When a neutral C atom on Si's site in clean Si(001)-2×1, strained by −3.0% in its plane (in-plane supercell area of 2.22 nm²) is calculated with r²SCAN+rVV10 (remark: includes a rearrangement of the surface), the Hirshfeld charge of the C atom (in the third atomic layer (under a dimer row)) is -0.28 e.